Simulation summary

PBE predicts that neutral antisite vanadium on the Zn sublattice (next to 4 Ti and 8 Zn) in TiVZn6 in P4/mmm (32 atoms per supercell) has an average outward displacement of the defect's nearest neighbors of -0.023 Å and a maximum change in position of a host atom of 0.067 Å.
r2SCAN predicts that vanadium on the Ti site in C54 TiSi2 (dopant: V, 25%) has a density of electronic states g(E) within roughly 0.4 eV on either side of the Fermi level of 0.293 states/eV per atom.
LDA predicts that the point defect V_{Se}[0] in hexagonal NiSe (32 atoms per supercell) has a density of electronic states g(E) within roughly 0.4 eV on either side of the Fermi level of 0.751 states/eV per atom.
r2SCAN predicts that ordered Sn0.5Ge0.5TiO4 in P3 has a ρ_calc of 2.525 g cm⁻³, a mean nearest-neighbour distance of 1.785 Å, a unit cell dimension a of 5.700 Å, a c-axis length of 9.701 Å, an average distance from Ge to its 4 nearest neighbors of 1.736 Å and an average distance from Sn to its 4 nearest neighbors of 1.930 Å.
MACE-MPA-0 (machine-learned potential) predicts that the point defect V_{O}[0] in cubic SrTiO3 in Pm-3m (35-atom host supercell, chemical potentials taken from the elemental phases) has a defect formation enthalpy ΔH_f of 4.71 eV.
PET-OMat-S (machine-learned potential) predicts that the Ti2IrNiGe2(100) surface in Pmn2_1 (t_film = 5.8 Å) has a surface energy σ of 1.89 J/m^2.
PBE gives VMoCo2Si2 in P-4m2 (remark: doubtful) a density of electronic states g(E) within roughly 0.4 eV on either side of the Fermi level of 0.737 states/eV per atom.
HSE06@PBE gives the thortveitite-type Cd2As2O7(110) surface (t_film = 16.7 Å) an electron affinity χ of 5.20 eV.
HSE06@PBE predicts that the ordered Si0.5Ge0.5(10-10) surface in R-3m (H-terminated 6.9 Å slab) has an electron affinity χ of 3.09 eV.
PET-OMat-S (machine-learned potential) gives the CoNiCu(11-20) surface in P3m1 (t_film = 3.8 Å) a surface energy σ of 2.19 J/m^2.
r2SCAN gives the (001) facet of moganite (SiO2) in C2/c (t_film = 13.7 Å) a surface energy σ of 2.38 J/m^2. In experiments on SiO2 (amorphous), the mean surface energy is 0.26 J/m² (296 K, total surface energy (enthalpy), heat of solution).
PBE gives Pt2Co2Ga3Al3 in Pm a calculated VBM–CBM gap of 0.00 eV.